PBEsol run on Cd2Zn4S5Se (Pm), bismuth substituting for cadmium (Bi(Cd)) (next to 4 S), 1 out of 4 (remark: doubtful) finished: total spin moment ms of the cell = 0.185 μ_B, highest spin magnetic moment among all atomic sites = 0.046 μ_B
vdW-DF3-opt2 run on Ba4In2O (I41/amd), Bi substituting for In, 1 in 8 finished: DOS near EF (about ±0.4 eV) = 0.472 states/eV per atom
HSE06 run on Cs2NaScH6, slab cut parallel to the (110) plane, slab thickness of about 9 Å finished: calculated lowest direct bandgap = 4.009 eV
PBEsol run on AgIn2AsSe2(1 0 0) surface (I-4m2), 4.3-Å-thick slab finished: calculated band gap = 0.33 eV
r2SCAN+rVV10 run on K2Li2ZrTe4 (C2) finished: calculated width of the largest electronic gap close to EF = 1.779 eV, calculated energy gap between occupied and unoccupied states = 1.779 eV
OFR2 run on NiTi (Pnma) finished: DOS near EF (about ±0.2 eV) = 0.872 states/eV per atom
r2SCAN run on LuCoH3 (Cmcm), neutral H vacancy (4-fold site), 30-atom cell, from the pure elements finished: energy of formation = 0.97 eV
HLE17 run on BaMgCu (P4/nmm) finished: DOS near EF (about ±0.4 eV) = 0.772 states/eV per atom
vdW-DF2 run on Pd6AuIn5(0 0 1) surface (Immm), 20.5-Å-thick slab finished: DOS near EF (about ±0.2 eV) = 0.398 states/eV per atom
PBEsol run on Hf6AgSb2, slab cut parallel to the (10-10) plane, thickness ≈ 13 Å, indices referred to the ordered cell finished: cell parameter a = 3.684 Å, lattice constant b = 7.683 Å, average nearest-neighbour interatomic distance = 2.835 Å, out-of-plane distance between the outermost atoms = 11.47 Å
r2SCAN run on Ca3Pt7Al2 (C2/m), neutral Pt-on-Ca antisite (20-fold site), 36-atom cell, from the pure elements finished: energy of formation = 2.34 eV
PET-OMat-S (machine-learned potential) run on SrBeSbH(11-20) surface (P3m1), 16.8-Å-thick slab finished: γ_surf = 0.63 J m⁻²
HISS run on KGaSe2(0 0 1) surface (C2/c), 21.4-Å-thick slab (remark: doubtful: it includes the strain energy of another functional's geometry) finished: γ_surf = 0.32 J m⁻²
WC run on BaRhTeO6(11-20) surface (P312), 10.5-Å-thick slab finished: highest spin magnetic moment among all atomic sites = 0.001 μ_B
r2SCAN+D3(BJ) run on 2H ε-gallium selenide, magnesium substituting for gallium (Mg(Ga)) (site 1 of 2), 1 out of 16 finished: substitutional energy = 0.19 eV
r2SCAN run on MgZr2Pt2 (P4/mbm), neutral Pt-on-Zr antisite, 30-atom cell finished: average displacement of first-nearest-neighbor atoms away from the defect site = 0.019 Å, largest displacement magnitude among host-lattice atoms = 0.388 Å
vdW-DF-cx run on CsHf2Br9 (P2/c), S substituting for Br (site 2 of 5), 1 in 36 finished: total spin moment ms of the cell = 1 μ_B, highest spin magnetic moment among all atomic sites = 0.773 μ_B
PBEsol run on PdSe2 (palladium diselenide) (Pbca), ruthenium substituting for palladium (Ru(Pd)), 1 out of 8 finished: cell parameter a = 6.124 Å, lattice constant b = 6.121 Å, c-axis length = 6.122 Å, average of the 6 shortest interatomic distances from the doping site = 2.470 Å, ΔV_atom/V_atom = -0.862 %
HISS run on CdHgSeTe(1 1 0) surface (Pmc21), 7.7-Å-thick slab finished: electron affinity = 4.02 eV
HSE12 run on Ag4Cd2Ge2SeSTe6 (Pm) (remark: doubtful: it includes the strain energy of another functional's geometry) finished: E_mix (ref. Ag2CdGeSeTe3 and Ag2CdGeSTe3, both Ama2) = -0.363 meV per atom
HSE06 run on Mg7AgSi4 (Cm), well-separated dopants (remark: doubtful: it includes the strain energy of another functional's geometry) finished: E(pair) − E(isolated defects) = 0.070 eV
r2SCAN run on Mg3Al2SiO8 (Cm) finished: volume = 9.9 Å³ per atom
PBEsol run on CaSc2O4 (calcium scandate) (I41/amd), phosphorus substituting for oxygen (P(O)), 1 out of 16 finished: total spin moment ms of the cell = 1 μ_B, highest spin magnetic moment among all atomic sites = 0.258 μ_B
HSE03 run on Ti3V3Pt2 (R32) finished: volume = 14.6 Å³ per atom